Simulation summary

(V_O + 2F) defect near the interface of orthorhombic HfO2(100) on an amorphous SiO2 layer, offset 0.3 Å from interface no. 1 toward the interior of the orthorhombic HfO2
functional: TASK
remark: one site in one model; a metastable level in HSE06; the same calculation in HSE06 missed its lab check
transition level above valence band of orthorhombic HfO2 (+1/0): 0.37 eV